| compound | symmetry | system | method | remark | heat of formation [eV/atom] |
|---|---|---|---|---|---|
| CoCu<sub>3</sub> | Pm-3m | - | PET-OMat-S (machine-learned potential) | - | 0.18 |
| SiGe9 | I-4m2 | - | MACE-MPA-0 (machine-learned potential) | - | 0.01 |
| Na<sub>2</sub>CuSbS<sub>4</sub> | I-42m | - | r²SCAN | - | -0.67 |
| V4CoNi3Si4 | Pmm2 | - | PET-OMat-S (machine-learned potential) | - | -0.23 |
| TaHfC2 | C2/m | - | r²SCAN | - | -0.98 |
| In<sub>4</sub>GaP<sub>4</sub>Sb | R3m | - | SOGGA11 | - | -0.12 |
| V<sub>4</sub>MoSi<sub>3</sub>C<sub>8</sub> | P3m1 | - | r²SCAN | - | 0.02 |
| Zn4SSe3 | Pmn21 | - | GGA-PBEsol | - | -0.70 |
| CoSnTe | P2<sub>1</sub>/c | - | LDA | doubtful: it includes the strain energy of another functional's geometry | -0.28 |
| NbAs | I41md | - | rVV10 | - | -0.56 |
| Sr<sub>2</sub>CoPd<sub>3</sub>Al<sub>4</sub> | P-4m2 | - | PET-OMat-S (machine-learned potential) | - | -0.60 |
| Ti3Ni2Al | P4/mmm | - | HSE06 | - | -0.33 |
| Ca<sub>2</sub>In | Pnma | - | LDA | - | -0.45 |
| Fe<sub>7</sub>Co | Pmmm | - | PET-OMat-S (machine-learned potential) | - | -0.02 |
| Mg<sub>2</sub>HgZnSeTe<sub>3</sub> | P1 | - | mBEEF | doubtful: it includes the strain energy of another functional's geometry | -0.75 |
| Ta<sub>6</sub>C<sub>3</sub>N | R3 | - | GGA-PBEsol | - | -0.76 |
| Pb<sub>5</sub>SnS<sub>5</sub>Se | Pm | - | MS0 | doubtful: it includes the strain energy of another functional's geometry | -0.46 |
| HfTi<sub>2</sub>Fe<sub>3</sub>Rh<sub>3</sub>Ga<sub>3</sub> | Imm2 | - | r²SCAN | - | -0.57 |
| Ta4Se3S5 | Cm | Cm order with 50% unlike pairs | HSE06+D3(BJ) | doubtful: it includes the strain energy of another functional's geometry | -1.09 |
| Ag<sub>2</sub>I<sub>4</sub>BrCl | Pm | - | BEEF-vdW | - | -0.43 |
| CaPbAl2O5 | Cm | - | GGA-PBEsol | - | -2.62 |
| SrSc<sub>2</sub>HfO<sub>6</sub> | P4/mmm | - | r²SCAN | - | -3.12 |
| TiNiAl<sub>4</sub> | F222 | - | LDA | doubtful: it includes the strain energy of another functional's geometry | -0.25 |
| Ni3CdAl2 | P4/mmm | - | LDA | doubtful: it includes the strain energy of another functional's geometry | -0.49 |